Calculated properties

When Ge-site Be in Ge4Se9 [Pca2_1] is calculated with the study of a defect (r2SCAN+rVV10, along one configuration coordinate), the width of the defect's emission band at half its height, at 300 K is 0.48 eV and the defect's Huang-Rhys factor is 74.4. When the (001) surface of ZnTi6N4 [Cmcm] is calculated with RPA, on RPBE's structures, the adsorption energy of CO in the RPA is -1.96 eV. When NiCo3As3S5 [R3] is calculated with r²SCAN, the density is 5.90 g/cm³, the energy above competing phases is 52 meV/atom, the cohesive energy is 3.93 eV/atom and the states at Fermi level is 0.26 per eV per atom. When Cs3Au3Bi2 [R-3m] is calculated with r2SCAN+rVV10, the bulk modulus is 19 GPa. We ran r2SCAN+rVV10 on the (103) surface of Cd2SnSiAs4 [I-4] and found that its surface energy is 0.81 J/m2. We ran r²SCAN on the (001) surface of BaTi4O9 (barium tetratitanate) [Pmmn] and found that its ionization energy is 7.40 eV. When Ca2LaCd3 [Cmmm] is calculated with r²SCAN, the net moment is 0.00 μB/atom. When Rb2Sn3O7 [Pnma] is calculated with r²SCAN, the density is 5.97 g/cm³, the energy above competing phases is -38 meV/atom and the cohesive energy is 4.45 eV/atom.